Zr-Mn-Ru compound Zr2MnRu [Fm-3m, cubic]; r2SCAN; enthalpy of formation: -0.30 eV per atom
RbRu2(P2O7)2 [P-1, triclinic]; r2SCAN; number of electrons in occupied 2p states per O atom: 4.8; centre of gravity of the occupied O 2p states with respect to the top of the valence band: -5.08 eV
MgMnV4O12 [C2]; r²SCAN+U; elastic tensor component C44: 20.4 GPa; elastic tensor component C55: 28.0 GPa; elastic tensor component C66: 21.7 GPa; elastic tensor component C15: 6.5 GPa; elastic tensor component C25: -2.6 GPa; elastic tensor component C35: -14.1 GPa
Ce-Mg-Pd compound CeMgPd [P-62m, hexagonal]; r2SCAN; enthalpy of formation: -0.60 eV per atom
thallium nickel iridium chloride TlNiIrCl6 [P312, trigonal]; r²SCAN+U+rVV10; me* (∥ ab): 9.0 m_0; me*[001]: 5.2 m_0
lithium calcium plutonium sulfide LiCa2PuS4 [P2/m, monoclinic]; r2SCAN; magnetic moment on the plutonium atom: 4.71 μB
Ni-Ru-Ga compound Ni3RuGa4 [P4/mmm, tetragonal]; r2SCAN; ε2 at 3 eV excluding the intraband (Drude) term: 9.4; ε2 at 5 eV excluding the intraband (Drude) term: 9.9
thallium samarium telluride Tl9SmTe6 [I4/m, tetragonal]; r²SCAN+rVV10; volume: 32.6 Å3/atom
Sr-Ag-Al compound SrAgAl2 [R3m, rhombohedral]; r2SCAN; ε1 at 633 nm: -2.8; imaginary permittivity ε″ at 633 nm: 10
HfZr5N6 [C2/m]; r2SCAN; ε2 at 0.5 eV excluding the intraband (Drude) term: 37; ε2 at 0.75 eV excluding the intraband (Drude) term: 9.8; ε2 at 1 eV excluding the intraband (Drude) term: 4.0; ε2 at 1.25 eV excluding the intraband (Drude) term: 2.1; ε2 at 1.5 eV excluding the intraband (Drude) term: 1.3; ε2 at 2 eV excluding the intraband (Drude) term: 0.72
sodium palladium sulfide Na2PdS2 [Cmc2_1, orthorhombic]; r2SCAN; number of electrons in occupied 4d states per Pd atom: 8.9; centre of gravity of the occupied Pd 4d states with respect to the top of the valence band: -2.54 eV; number of electrons in occupied 3p states per S atom: 4.9; centre of gravity of the occupied S 3p states with respect to the top of the valence band: -2.52 eV
Fe-Rh-Ir compound Fe3Rh2Ir6 [P-1, triclinic]; r2SCAN; volume: 13.7 Å3/atom
Au-Sn compound AuSn5 [Cmmm, orthorhombic]; r2SCAN; number of electrons in occupied 5d states per Au atom: 9.6; occupied Au 5d band centre relative to EF: -4.66 eV; number of electrons in occupied 5s states per Sn atom: 1.7; occupied Sn 5s band centre relative to EF: -6.61 eV; number of electrons in occupied 5p states per Sn atom: 2.3; occupied Sn 5p band centre relative to EF: -3.46 eV
Mg-Pd-In compound Mg6PdIn [P4/mmm, tetragonal]; r2SCAN; ρλ figure of merit along the worst transport axis: 14.2 ×10⁻¹⁶ Ω m²
scandium oxide Sc4O5 [I4/m, tetragonal]; r2SCAN; spectral position of the reflectivity minimum: 410 nm; dip reflectivity R_dip: 2 %
Hf-Ir-Sn compound Hf2Ir5Sn [Pbam, orthorhombic]; r2SCAN; ε2 at 0.5 eV excluding the intraband (Drude) term: 24; ε2 at 0.75 eV excluding the intraband (Drude) term: 23; ε2 at 1 eV excluding the intraband (Drude) term: 23; ε2 at 1.25 eV excluding the intraband (Drude) term: 29; ε2 at 1.5 eV excluding the intraband (Drude) term: 28; ε2 at 2 eV excluding the intraband (Drude) term: 24